At the r2SCAN+rVV10 level, an inhibitor layer of acetylacetone (enol) (bound by Hacac + NH2* → C5H7O2* + NH3) on a-Si3N4 surface bearing 4.3 NH2 groups and 4.3 NH groups per nm² (grafting density 0.9 molecules/nm², 1.16 nm² simulation cell) (remark: one patch of a glass that a learned potential made; the slab has a lower form; this layer may not form) shows a mean d_O-Si at the adsorbate-surface interface of 1.70 Å, a mean fragment charge (Bader) for the largest adsorbed piece of a molecule of -0.89 e and a shift in the slab cell's dipole moment on inhibitor coverage, relative to the uninhibited surface (positive end towards vacuum counted as positive) of -0.04 e Å.
At the r2SCAN+rVV10 level, an inhibitor layer of methanesulfonic acid (bound by MeSO3H + OH* → CH3SO3* + H2O) on amorphous SiO2 with 4.1 OH per nm² (1.45 nm² cell, 0.7 molecules per nm²) (remark: one patch of a glass that a learned potential made; the slab has a lower form) shows a mean d_O-Si at the adsorbate-surface interface of 1.67 Å, a mean fragment charge (Bader) for the largest adsorbed piece of a molecule of -0.84 e and a shift in the slab cell's dipole moment on inhibitor coverage, relative to the uninhibited surface (positive end towards vacuum counted as positive) of 0.30 e Å.